DFT results

β-ZrF₄(100) plus one ZrF₄ formula unit, reaction Zr(PMe3)* + PMe3(g) → Zr(PMe3)2* at the added Zr atom (originally bonded to 6 F), lateral cell area of 1.54 nm²
functional: ωB97M-V//r2SCAN+rVV10
remark: not checked against measurements; a state may be metastable
reaction energy of the ligand's uptake: -1.13 eV

CO adsorbed on the (100) facet of RuAl with Al as the terminating layer
functional: optB88-vdW//rev-vdW-DF2
remark: the same calculation in rev-vdW-DF2 missed its lab check
adsorption energy (negative if bound): -0.88 eV
formation energy (against CH4(g), H2O(g) and H2(g)): 1.76 eV